Calculated properties

formula	case	functional	remark	E − E(AbbA BaC) [meV per unit cell]
a bilayer of HfSSe (S-Hf-Se from the bottom) on GaSe in AbbA CbA stacking	sites lettered from the bottom, anions in capitals, strained to a common lattice	HSE06-D3(BJ) on r2SCAN+rVV10 geometries	not checked against measurements; sensitive to the layer spacing, which this method didn't relax	-15.83